compound & space group & case & method & remark & result \\
\hline
Mn$_{3}$SiC & No. 140 & - & PBEsol+DMFT & - & calculated E$_{gap}$ 0.0 eV \\
EuCuOSe & No. 129 & (100) facet, 7.8 Å thick film & DFT (PBEsol) & - & magnetization M 1.5 μB per atom \\
Fe$_{12}$GaSn & No. 10 & - & vdW-DF2 & - & average DOS within approximately ±0.4 eV of the Fermi level 0.937 states/eV per atom; spin polarization near the Fermi level -1.50 %; maximum site-projected spin moment 2.351 Bohr magnetons \\
Cu7Sn & Fm-3m & Sb substituting for Sn, 1 in 4 & HSE06 hybrid DFT & doubtful: it includes the strain energy of another functional's geometry & energy of substitution 0.1 eV \\
Cd$_{2}$Zn$_{5}$Te$_{7}$ & No. 1 & - & r2SCAN+D3(BJ)-ATM & - & calculated widest DOS gap near the Fermi level E$_{F}$ 1.567 eV; calculated energy gap between occupied and unoccupied states 1.567 eV \\
Mg$_{3}$Se$_{2}$Te & No. 9 & (010) facet, 19.4 Å thick film & HSE06 hybrid DFT & - & average nearest-neighbor distance 2.591 Å; film thickness (nucleus to nucleus) 17.76 Å; shortest interatomic distance d$_{min}$ 2.489 Å \\
MoP & P3m1 & Sb substituting for Mo, 1 in 18 & r2SCAN+SOC & - & average DOS within approximately ±0.4 eV of the Fermi level 0.400 states/eV per atom \\
Cd$_{3}$Zn$_{3}$S$_{4}$Se$_{2}$ & No. 5 & (100) facet, 18.1 Å thick film & rev-vdW-DF2 & - & valence band maximum below the vacuum level 6.0 eV \\
Cd4S3Se & P-4m2 & N substituting for S (site 1 of 2), 1 in 12 & r2SCAN meta-GGA & - & a-axis length 4.140 Å; cell parameter along the c axis 11.88 Å; average distance from the impurity site to the 4 nearest atoms 2.177 Å; relative variation of the volume per atom -2.922 % \\
AgCoCl$_{3}$ & No. 36 & two-dimensional crystal, 1L & HISS & not the ground state & valence band maximum below the vacuum level 8.1 eV \\
YZnGeN3 & Cc & Ga substituting for Ge, 1 in 6 & r2SCAN meta-GGA & - & calculated widest DOS gap near the Fermi level E$_{F}$ 2.400 eV; calculated energy gap between occupied and unoccupied states 0.093 eV \\
Sr2Si3 & Cmcm & - & r2SCAN meta-GGA & - & cell volume per atom 25 Å³ per atom \\